DFT results

Within AM05, the (100) surface of PtPb2 in I4/mcm (7.0 Å film) is found to have a calculated band gap of 0.00 eV. The (010) surface of NbWPd2Si2 in P21/m (7.4 Å film) was studied in vdW-DF-cx, where its calculated band gap equals 0.00 eV. A (11-20) thin film of FrZnBi (thickness ~9 Å, As replacing the outermost Bi atoms) was studied in hybrid DFT (HSE06), where its calculated band gap equals 1.37 eV. The (110) surface plane of tetragonal MoNi2Al in P4/mmm (thickness t = 7.6 Å) was studied in MS-B86bl, where its calculated band gap equals 0.00 eV. Within hybrid DFT (HSE06), a (010) thin film of WPt3Ni (roughly 14 angstroms thick, using the ordered phase's crystallographic axes, outermost platinum atoms replaced by gold) is found to have a calculated band gap of 0.00 eV. Ba3In2As2P2 in Cm was studied in DFT (LDA) (remark: doubtful: the gap is so narrow that the bands may be crossed or inverted), where its calculated band gap equals 0.03 eV. Within HISS, the (11-20) surface of CaHgO2 in P63/mmc (5.3 Å film) is found to have a calculated band gap of 4.32 eV. Within MS-B86bl, the (100) surface plane of orthorhombic ordered PtGe0.5Sn0.5 in Pmmn (thickness t = 6.0 Å) is found to have a calculated band gap of 0.00 eV. rhombohedral ordered PbIn0.5Ga1.5O4 in R-3m was studied in DFT (r2SCAN), where its calculated band gap equals 2.01 eV. monoclinic ZnMoO4 in C2/c was studied in hybrid DFT (HSE06), where its calculated band gap equals 3.95 eV. Experiment gives ZnMoO4 (wolframite, P2/c) a band gap of 3.22 eV. Within DFT (r2SCAN), the (0001) surface plane of hexagonal Ca3Mg4 in P63/m (thickness t = 13.6 Å) is found to have a calculated band gap of 0.00 eV. Within hybrid DFT (HSE06), a (110) thin film of Ba2AuSb (around 12 Å in thickness, indices relative to the ordered structure's axes) is found to have a calculated band gap of 0.79 eV. The (001) surface of Pd5AuAl6 in P2/m (19.5 Å film) was studied in hybrid DFT (HSE06), where its calculated band gap equals 0.00 eV. cubic ordered Zr0.75Ti0.25NiGe in P-43m was studied in PBE0, where its calculated band gap equals 1.45 eV. Within HSE12s, monoclinic Al2Ga4Te3S3 in Cm is found to have a calculated band gap of 2.36 eV. Within HISS, monoclinic Cd3Se2Te in Cc is found to have a calculated band gap of 1.79 eV. The (010) surface of BaCaC2O6 in P21/m (7.8 Å film) was studied in DFT (r2SCAN), where its calculated band gap equals 4.60 eV. Within HSE03+SOC, the (001) surface plane of monoclinic AuCuSeS3 in P21/m (thickness t = 15.3 Å) is found to have a calculated band gap of 1.14 eV. Within hybrid DFT (HSE06), monoclinic ScGe in P21/m is found to have a calculated band gap of 0.00 eV. Within HSE12s, rhombohedral InGa2Al3SbP5 in R3 is found to have a calculated band gap of 1.98 eV. Within DFT (r2SCAN), CsRbCaH4 in Cmcm is found to have a calculated band gap of 3.56 eV. Within hybrid DFT (HSE06), the (10-10) surface plane of hexagonal LaCuIn in P-62m (thickness t = 12.9 Å) is found to have a calculated band gap of 0.00 eV. Within hybrid DFT (HSE06), Y2FeNiGe4 in Amm2 is found to have a calculated band gap of 0.00 eV. Within DFT-PBEsol, the (100) surface plane of tetragonal LaAu2Zn2 in I4/mmm (thickness t = 6.1 Å) is found to have a calculated band gap of 0.00 eV.